First-principles data

compound; space group; system; theory; result
ordered BeSnP1.5As0.5; C2; -1.2% biaxial strain in the (001) plane; DFT (r2SCAN); lowest optical phonon at the zone centre (negative if imaginary) 98.32 cm⁻¹
SrMgTiPt2; I-4m2; -; DFT (r2SCAN); lowest optical phonon at the zone centre (negative if imaginary) 98.47 cm⁻¹
H4SnNCl3; R3; at 3 GPa; rVV10; lowest optical phonon at the zone centre (negative if imaginary) 57.42 cm⁻¹
MgGeZn2O4; Pmm2; -; r2SCAN+rVV10; lowest optical phonon at the zone centre (negative if imaginary) 84.81 cm⁻¹
V4TiC4; I4/m; -; GFN1-xTB (tight binding); lowest optical phonon at the zone centre (negative if imaginary) 186.7 cm⁻¹
ScGaAlN3; I4mm; at 10 GPa; DFT-PBEsol; "lowest optical phonon at the zone centre (negative if imaginary) 159.5 cm⁻¹; mean lattice thermal conductivity at 300 K 11.04 W/(m K); lattice thermal conductivity across the c axis at 300 K 12.47 W/(m K); lattice thermal conductivity along the c axis at 300 K 8.178 W/(m K); mean lattice thermal conductivity at 300 K with a single isotope of each element 11.07 W/(m K)"
Ta2Co; I4/mcm; -2% biaxial strain in the (001) plane; DFT-PBEsol; lowest optical phonon at the zone centre (negative if imaginary) 109.9 cm⁻¹
BaInBO3F2; P63/m; -; PET-MAD-S 1.6+D3(BJ) (machine-learned potential); "lowest optical phonon at the zone centre (negative if imaginary) 73.74 cm⁻¹; mean lattice thermal conductivity at 300 K 1.704 W/(m K); lattice thermal conductivity across the c axis at 300 K 1.402 W/(m K); lattice thermal conductivity along the c axis at 300 K 2.308 W/(m K); mean lattice thermal conductivity at 300 K with a single isotope of each element 1.726 W/(m K)"